First-principles data

With GGA-PBEsol, we obtain for CsGeI2Br in Pmmm (-1.6% biaxial strain in the (001) plane) a unit-cell parameter a of 4.264 Å, a length of lattice vector b of 5.373 Å, a unit-cell edge length c of 8.034 Å, a calculated density of 4.865 g/cm³, a mean nearest-neighbour distance of 3.057 Å and a minimum first-shell coordination distance d_min of I of 2.992 Å.
Calculations on Ag2BiPO6 in R3 (+1.2% uniaxial strain along [0001]) with LDA yield a unit-cell parameter a of 5.237 Å, a unit-cell edge length c of 15.28 Å, a calculated density of 7.573 g/cm³, a mean nearest-neighbour distance of 1.868 Å, a minimum first-shell coordination distance d_min of Ag of 2.228 Å and a maximum distance from Ag to its first-shell neighbors of 2.429 Å.